S₄SiY₆ [#63] was studied in DFT (r2SCAN), where its bulk resistivity times mean free path along the axis where the product is largest equals 29.1 ×10⁻¹⁶ Ω m² and its current spin polarization equals -5 %. Within DFT (r2SCAN), LaNi₂P₄ [#139] is found to have a single-crystal elastic constant C11 of 221 GPa, a single-crystal elastic constant C12 of 66.1 GPa, a single-crystal elastic constant C13 of 89.6 GPa, a single-crystal elastic constant C33 of 213 GPa, a single-crystal elastic constant C44 of 50.8 GPa and a single-crystal elastic constant C66 of 47.8 GPa.